DFT results

Within r²SCAN, trigonal Ag1 Ba1 F6 Ir1 in P312 is found to have an EFG V_zz (Ir) of -2.06 ×10²¹ V/m², a quadrupole asymmetry parameter for iridium of 0.00, an abs(C_Q) for Ir of 40.6 MHz and a highest-frequency Ir NQR line of 20.3 MHz. orthorhombic Ni2 Pt1 Ti1 in Cmcm was studied in r²SCAN, where its EFG V_zz (Pt) equals 14.0 ×10²¹ V/m² and its quadrupole asymmetry parameter for platinum equals 0.28. Mg4AuSn in Pnma was studied in r²SCAN, where its EFG V_zz (Au) equals 19.7 ×10²¹ V/m², its quadrupole asymmetry parameter for gold equals 0.24, its abs(C_Q) for Au equals 261 MHz and its highest-frequency Au NQR line equals 132 MHz. rhombohedral Hg1 In4 S8 Sn1 in R3m was studied in r²SCAN, where its EFG V_zz (Hg) equals 2.66 ×10²¹ V/m², its quadrupole asymmetry parameter for mercury equals 0.00, its abs(C_Q) for Hg equals 24.9 MHz and its highest-frequency Hg NQR line equals 12.5 MHz. Within r2SCAN+rVV10, trigonal Br9 Ca1 Hg2 Rb3 in P-3m1 is found to have an EFG V_zz (Hg) of -0.125 ×10²¹ V/m² and a quadrupole asymmetry parameter for mercury of 0.00. Fe6NiIr in Cmmm was studied in r²SCAN, where its EFG V_zz (Ni) equals 0.67 ×10²¹ V/m², its abs(C_Q) for Ni equals 2.61 MHz, its highest-frequency Ni NQR line equals 1.31 MHz, its EFG V_zz (Ir) equals 11.8 ×10²¹ V/m² and its quadrupole asymmetry parameter for iridium equals 0.28. Within r²SCAN, Sc2ZrPt in Cmcm is found to have an EFG V_zz (Pt) of 33.2 ×10²¹ V/m² and a quadrupole asymmetry parameter for platinum of 0.46. Within r²SCAN, monoclinic Ag2 Hg2 O12 Te3 in P21/c is found to have an EFG V_zz (Hg) of -50.3 ×10²¹ V/m², a quadrupole asymmetry parameter for mercury of 0.43, an abs(C_Q) for Hg of 471 MHz and a highest-frequency Hg NQR line of 242 MHz. Within r²SCAN, monoclinic Ir1 Mo3 Ta6 in P21/m is found to have an EFG V_zz (Ir) of -10.0 ×10²¹ V/m², a quadrupole asymmetry parameter for iridium of 0.09, an abs(C_Q) for Ir of 198 MHz and a highest-frequency Ir NQR line of 99.1 MHz. tetragonal C1 In1 Ir1 Y2 in P4/mmm was studied in r²SCAN, where its EFG V_zz (Ir) equals -54.8 ×10²¹ V/m², its quadrupole asymmetry parameter for iridium equals 0.00, its abs(C_Q) for Ir equals 1082 MHz and its highest-frequency Ir NQR line equals 541 MHz. Within r²SCAN, La3Pt6Ga2 in Im-3m is found to have an EFG V_zz (Pt) of 31.2 ×10²¹ V/m² and a quadrupole asymmetry parameter for platinum of 0.21. monoclinic Ga1 O5 Os1 Sr1 in C2/c was studied in r²SCAN, where its EFG V_zz (Os) equals -12.0 ×10²¹ V/m², its quadrupole asymmetry parameter for osmium equals 0.39, its abs(C_Q) for Os equals 249 MHz and its highest-frequency Os NQR line equals 128 MHz. Within r2SCAN+rVV10, Cs2OsCl2F4 in Fmmm is found to have an EFG V_zz (Os) of 32.5 ×10²¹ V/m² and a quadrupole asymmetry parameter for osmium of 0.00. Within r²SCAN, monoclinic Ca2 Ga1 Ir2 in C2/c is found to have an EFG V_zz (Ir) of -29.0 ×10²¹ V/m² and a quadrupole asymmetry parameter for iridium of 0.39. monoclinic Pt1 Rh1 Zn4 in C2/m was studied in r²SCAN, where its EFG V_zz (Pt) equals -20.2 ×10²¹ V/m² and its quadrupole asymmetry parameter for platinum equals 0.60. PtCuZn3 in C2/c was studied in r²SCAN, where its EFG V_zz (Pt) equals 2.49 ×10²¹ V/m² and its quadrupole asymmetry parameter for platinum equals 0.08. Within r²SCAN, tetragonal Al2 Co2 Fe2 Ir1 Ni1 in P-4m2 is found to have an EFG V_zz (Ir) of -3.53 ×10²¹ V/m², a quadrupole asymmetry parameter for iridium of 0.00, an abs(C_Q) for Ir of 69.6 MHz and a highest-frequency Ir NQR line of 34.8 MHz. orthorhombic Co1 Hf1 Ni1 Pt1 in Pmmm was studied in r²SCAN, where its EFG V_zz (Ni) equals 0.13 ×10²¹ V/m², its abs(C_Q) for Ni equals 0.524 MHz and its highest-frequency Ni NQR line equals 0.289 MHz. orthorhombic In3 Pt2 Sc1 Ti2 in Amm2 was studied in r²SCAN, where its EFG V_zz (Pt) equals 13.8 ×10²¹ V/m² and its quadrupole asymmetry parameter for platinum equals 0.21. orthorhombic Mo1 Pt2 Rh5 in Pbam was studied in r²SCAN, where its EFG V_zz (Pt) equals -1.87 ×10²¹ V/m² and its quadrupole asymmetry parameter for platinum equals 0.57. Within r²SCAN, tetragonal Co4 Pt1 Sc5 in P4/mmm is found to have an EFG V_zz (Pt) of -12.3 ×10²¹ V/m² and a quadrupole asymmetry parameter for platinum of 0.00. Within r²SCAN, tetragonal Au2 Sr3 in P4/mbm is found to have an EFG V_zz (Au) of -8.54 ×10²¹ V/m², a quadrupole asymmetry parameter for gold of 0.24, an abs(C_Q) for Au of 113 MHz and a highest-frequency Au NQR line of 57.0 MHz. Within r²SCAN, CePt4In in F-43m is found to have an EFG V_zz (Pt) of -26.7 ×10²¹ V/m² and a quadrupole asymmetry parameter for platinum of 0.00. hexagonal Cr3 Hf2 Ir1 in P63/mmc was studied in r²SCAN, where its EFG V_zz (Ir) equals -12.5 ×10²¹ V/m², its quadrupole asymmetry parameter for iridium equals 0.36, its abs(C_Q) for Ir equals 246 MHz and its highest-frequency Ir NQR line equals 126 MHz. rhombohedral Au2 Ba6 In1 Pt1 in R3 was studied in r²SCAN, where its EFG V_zz (Pt) equals -0.38 ×10²¹ V/m² and its quadrupole asymmetry parameter for platinum equals 0.00. orthorhombic Br7 Hg2 Na2 Rb1 in Imm2 was studied in r2SCAN+rVV10, where its EFG V_zz (Hg) equals 10.9 ×10²¹ V/m², its quadrupole asymmetry parameter for mercury equals 0.96, its abs(C_Q) for Hg equals 102 MHz and its highest-frequency Hg NQR line equals 58.2 MHz. hexagonal Au1 Pd1 Pt1 Zn3 Zr3 in P-6 was studied in r²SCAN, where its EFG V_zz (Pt) equals 37.6 ×10²¹ V/m², its quadrupole asymmetry parameter for platinum equals 0.00, its EFG V_zz (Au) equals 19.8 ×10²¹ V/m² and its quadrupole asymmetry parameter for gold equals 0.00. SrPtAuSb2 in P21/m was studied in r²SCAN, where its EFG V_zz (Pt) equals -7.94 ×10²¹ V/m² and its quadrupole asymmetry parameter for platinum equals 0.19. rhombohedral Au1 Ni3 P8 in R-3 was studied in r²SCAN, where its EFG V_zz (Au) equals -0.89 ×10²¹ V/m² and its quadrupole asymmetry parameter for gold equals 0.00. monoclinic Au1 Se4 Sn1 in C2/m was studied in r2SCAN+rVV10, where its EFG V_zz (Au) equals -11.2 ×10²¹ V/m², its quadrupole asymmetry parameter for gold equals 0.12, its abs(C_Q) for Au equals 148 MHz and its highest-frequency Au NQR line equals 74.3 MHz. Within r²SCAN, ScAu3Al7 in R-3c is found to have an EFG V_zz (Au) of -6.32 ×10²¹ V/m² and a quadrupole asymmetry parameter for gold of 0.33. Zr2AuZn in P4/mmm was studied in r²SCAN, where its EFG V_zz (Au) equals -17.5 ×10²¹ V/m² and its quadrupole asymmetry parameter for gold equals 0.00.